Simulation summary

[r2SCAN meta-GGA] monoclinic SnHgGeAsP(012) (Pm): surface formation energy = 0.55 J/m2
[r2SCAN, from the optical spectrum] orthorhombic Cd2Ca5 (Ibam): plasma frequency of the Drude term = 2.62 eV
[DFT (PBEsol)] hexagonal Ru3Sc5 (P6_3/mcm): modulus of rigidity (G) = 41 GPa, Young modulus = 110 GPa
[r2SCAN+U] tetragonal UGdLiF8 (I-4) (remark: the magnetic order is undecided): largest site-resolved magnetic moment = 6.85 μB, volume magnetization μ0M = 0.37 T
[r2SCAN meta-GGA] orthorhombic Al6Sr2O11 (Pnnm): modulus of rigidity (G) = 71 GPa, Young modulus = 178 GPa
[r2SCAN+rVV10] orthorhombic ZrY2O5 (Pnma): magnetization M = 0.00 μB per atom
[Boltzmann equation in r2SCAN] spinel Cr2HgO4: coherence fraction κC/(κP + κC) at 300 K from r2SCAN BTE calculations = 6.00 %, average frequency-normalised phonon broadening at 300 K at the r2SCAN level = 1.3 %
[r2SCAN meta-GGA] tetragonal V2B (I4/m): magnetization M = 0.00 μB per atom
[r2SCAN meta-GGA] trigonal BaGeTeO6 (P312): computed direct band gap = 4.09 eV
[r2SCAN meta-GGA] tetragonal CdCuAgSiTe4 (I-4): calculated density = 5.76 g/cm3, decomposition energy (negative if stable) = 10 meV/atom, atomisation energy per atom = 2.92 eV per atom
[r2SCAN meta-GGA] Ta8CN7 (Fm-3m): enthalpy of formation = -0.95 eV per atom
[HSE06 hybrid DFT] CuSnON (Pmc21): aa component of the lattice thermal conductivity tensor at 300 K (phonon Boltzmann equation, DFT-HSE06) = 10.47 W/(m·K), κph,b (300 K, HSE06 BTE) = 7.43 W/(m·K), lattice thermal conductivity along the c axis at 300 K (BTE, HSE06) = 10.45 W/(m·K), thermal-conductivity-weighted median phonon mean free path at 300 K from HSE06 BTE calculations = 29.7 nm, Tr(κL)/3 of the isotope-pure crystal at 300 K from the phonon Boltzmann equation with HSE06 = 9.65 W/(m·K), 4-phonon scattering normalised by total scattering for heat-transporting modes at 300 K (phonon Boltzmann equation, HSE06 hybrid DFT) = 22.8 %
[phonons at Γ and the response to a field (r2SCAN)] NaSrP (P-62m), temperature: 300, bands: hse06, carriers: electrons, doping: 19: εs (AMSET input) = 15.7, effective PO phonon energy ħω_PO = 32 meV
[r2SCAN+rVV10] orthorhombic CoTmO3(121) (Pnma), spin polarization neglected: surface formation energy = 2.16 J/m2
[HSE06 hybrid DFT] NdGa3(BO3)4 (R32): largest eigenvalue of the κl tensor at 300 K (HSE06 + BTE) = 5.52 W/(m·K), relative increase in HSE06 κph at T = 300 K with all elements monoisotopic = 1.73 %
[Boltzmann equation in PET-OMat, on a structure that the potential relaxed and DFT didn't] monoclinic Pa3Ba5O12 (P2_1/c), temperature: 300, grain: 20 (remark: without scattering by electrons or spins; metallic, and in good metals electrons carry most of the heat; the lattice part leaves out scattering by electrons, so may be too high): direction-averaged lattice thermal conductivity at 300 K from the phonon BTE with a machine-learning interatomic potential = 1.00 W/(m·K), largest eigenvalue of the κl tensor at 300 K (MLIP + BTE) = 1.05 W/(m·K), lattice thermal conductivity along the least conductive direction at 300 K (BTE, machine-learned potential) = 0.92 W/(m·K), κL anisotropy (max/min) at 300 K from the phonon BTE with an ML potential = 1.14, orientation-averaged phonon thermal conductivity at 300 K excluding phonon-isotope scattering (BTE with MLIP force constants) = 1.00 W/(m·K), a-axis lattice thermal conductivity at 300 K (BTE, machine-learned potential) = 1.02 W/(m·K)
[r2SCAN meta-GGA] rhombohedral TiScN2 (R-3m): atomic volume = 10.3 Å^3/atom
[Meep, on r2SCAN+rVV10 with the gap of HSE06] Sc2Te3 (C2/m): wire grid polarizer contrast ratio at 193 nm = 21.6 dB, WGP transmittance at 193 nm = 27 %
[r2SCAN+rVV10] tetragonal Na2CsAsO4 (I-42m): enthalpy of formation = -1.89 eV per atom
[r2SCAN+U] triclinic Li4Fe(P3O9)2·4H2O (P-1): computed electronic band gap = 3.62 eV
[HSE06 hybrid DFT] Ca2ZnO3 (P-3m1): computed electronic band gap = 4.79 eV
[Meep, on r2SCAN] orthorhombic Ti2HfN (Cmmm): dense-line contrast of the mask = 94.3 %, best focus (BF) difference between two pitches on the photomask = 6.9 nm
[r2SCAN+rVV10, from the Fermi surface] DyPt2Ge2 (I4/mmm): mean plasma frequency = 5.27 eV
[r2SCAN meta-GGA] orthorhombic AlZr3N (Cmcm): lowest principal value of ρe-ph at 300 K from the r2SCAN functional = 15.87 μΩ cm, r2SCAN electrical resistivity anisotropy ratio (max/min) = 7.54, Ziman resistivity ρe-ph at T = 77 K (r²SCAN) = 3.80 μΩ cm, phonon-limited (1/ρ)(dρ/dT) at T = 300 K from r2SCAN = 0.389 % per K, τ_Drude (300 K, r2SCAN) = 11.1 fs, plasma energy ħω_p (r2SCAN) = 3.73 eV
[DFT (PBEsol)] δ-WN(10-12) (P-6m2): surface formation energy = 1.59 J/m2
[r2SCAN meta-GGA] hexagonal ScYB4(11-23) (P6/mmm): surface formation energy = 2.31 J/m2
[r2SCAN meta-GGA] monoclinic Cr2F5 (C2/c): bulk modulus B0 = 48 GPa
[r2SCAN meta-GGA] Zr3Ru (P4/mmm), (001) surface: surface formation energy = 1.66 J/m2
[r2SCAN+rVV10] tetragonal ZnAg2SiTe4(001) (I-4) (remark: may be polar): surface formation energy = 0.54 J/m2
[r2SCANh] orthorhombic Bi2Ag4O5 (Pnna): computed electronic band gap = 2.78 eV
[Boltzmann equation in PET-MAD, on a structure that the potential relaxed and DFT didn't, with La's mass set to 209] La2SO6 (C2/c), temperature: 300, mass of: La, mass: 209.0: relative coherence contribution to the lattice thermal conductivity at 300 K (BTE, machine-learned potential, mass of one element modified) = 10.00 %, relative contribution of four-phonon processes to the scattering of heat-carrying modes at 300 K, from the Boltzmann transport equation with a machine-learned potential and one element's atomic mass modified = 9.0 %, Λ50 at 300 K (phonon BTE, MLIP, mass of one element changed) = 9.3 nm, a-axis lattice thermal conductivity at 300 K (BTE, machine-learned potential, atomic mass of one element modified) = 2.00 W/(m·K), BTE-calculated LTC along the b axis at 300 K using a machine-learned force field with one element assigned a different mass = 3.50 W/(m·K), c-axis lattice thermal conductivity κl at T = 300 K from Boltzmann transport with a machine-learning force field (MLFF) and a modified mass for one atomic species = 3.39 W/(m·K)
[r2SCAN meta-GGA] Fe2Co5Si (Pbam): computed electronic band gap = 0.00 eV